Computed values

Q: What does r2SCAN meta-GGA give for an O atom (bonded to 1 Ga and 2 Zn; 2.90 Å from the defect) at an O vacancy holding one H (charge +1; as H on metal; the missing O was bonded to 1 In and 3 Zn; nearest metals Zn at 1.8 Å, Zn at 2.0 Å, In at 2.2 Å, Zn at 2.6 Å and Ga at 3.3 Å) in InGaZnO₄ in the amorphous phase (remark: not checked against measurements; a learned potential made the glass; without the cell's charged background, about 0.2 eV higher per unit of positive charge; with the core hole its sign may differ)?
A: The initial-state O 1s binding-energy shift (relative to its element's mean in the defect-free film) is 0.01 eV and the initial-state O 1s binding-energy shift (relative to the same atom without the defect) is 0.35 eV.